Sb$_3$O$_2$F$_5$ (space group #13) / HSE06 / theoretical band gap: 4.91 eV
Sn$_3$Rh$_2$Ca$_2$ (space group #12) / r2SCAN / theoretical band gap: 0.00 eV
Ga$_2$Zn$_4$Mg$_3$ (space group #12) / r2SCAN / theoretical band gap: 0.00 eV
Ga$_7$Sr$_2$Ge (space group #115) / r2SCAN / theoretical band gap: 0.00 eV
Li2TcO3 (space group C2/c) / r2SCAN / theoretical band gap: 1.74 eV
Mn2PtO6 (space group P321) / r²SCAN+U / theoretical band gap: 0.63 eV
CsCrP$_2$O$_8$ (space group #12) / HSE06 / theoretical band gap: 0.38 eV
C$_{15}$H$_{12}$BrNO (space group #4) / HSE06 / theoretical band gap: 2.62 eV
Rb4Ga2S5 (space group P-1) / HSE06 / theoretical band gap: 3.78 eV
ZrRb$_2$IBr$_5$ (space group #107) / r²SCAN+rVV10 / theoretical band gap: 2.53 eV
CuGd$_4$LiO$_8$ (space group #65) / r2SCAN / theoretical band gap: 0.64 eV
CuCmOTe (space group #129) / HSE06 / theoretical band gap: 2.21 eV
FePO4 (space group P6422) / HSE06 / theoretical band gap: 4.15 eV
C$_8$H$_4$N$_8$Tl$_2$ (space group #15) / HSE06 / theoretical band gap: 3.84 eV
Gd2Ir2O7 (space group Fd-3m) / HSE06 / theoretical band gap: 0.00 eV
ZnRh$_2$Ni$_5$ (space group #69) / HSE06 / theoretical band gap: 0.00 eV
Tl3Ce2USe6 (space group C2/m) / HSE06 / theoretical band gap: 1.54 eV
C$_{10}$H$_{14}$Cl$_2$N$_4$OZn (space group #2) / r²SCAN+rVV10 / theoretical band gap: 3.82 eV
In$_2$K$_3$RbBr$_6$ (space group #12) / HSE06 / theoretical band gap: 3.81 eV
Bi$_2$Ba$_3$O$_6$ (space group #2) / HSE06 / theoretical band gap: 4.06 eV
SrSeF$_6$ (space group #225) / HSE06 / theoretical band gap: 5.94 eV
VSn$_2$CsBr$_8$ (space group #2) / HSE06 / theoretical band gap: 1.85 eV
K$_6$O$_2$IBr (space group #123) / HSE06 / theoretical band gap: 2.28 eV
RuAgNa$_2$F$_8$ (space group #65) / r2SCAN / theoretical band gap: 0.32 eV
Zr$_2$HfSc (space group #160) / r2SCAN / theoretical band gap: 0.00 eV
NiIr2F9 (space group P321) / HSE06 / theoretical band gap: 0.45 eV
Zr$_2$O (space group #136) / HSE06 / theoretical band gap: 0.00 eV
AlMnSr$_2$S$_5$ (space group #1) / HSE06 / theoretical band gap: 1.31 eV
HfZnTeO$_6$ (space group #163) / HSE06 / theoretical band gap: 4.12 eV
NaCmTiO$_4$ (space group #129) / r2SCAN / theoretical band gap: 2.08 eV
Pt$_2$NiRb$_2$S$_4$ (space group #69) / HSE06 / theoretical band gap: 2.02 eV
VBaSe$_2$S (space group #38) / HSE06 / theoretical band gap: 0.00 eV